First-principles data

ZrSnSe$_{2}$Te$_{2}$ (Pm) by r²SCAN (remark: doubtful: it includes the strain energy of another functional's geometry) → ΔH$_{f}$ -0.75 eV atom⁻¹
SnSi$_{2}$Ge$_{3}$ (Imm2) by PW91 (remark: doubtful: it includes the strain energy of another functional's geometry) → ΔH$_{f}$ 0.06 eV atom⁻¹